[G0W0+BSE] SiC2N4 (Pn-3m) (remark: doubtful: the step to a band edge, which was taken from another method's bands, may not hold here): energy of the first bright exciton = 4.972 eV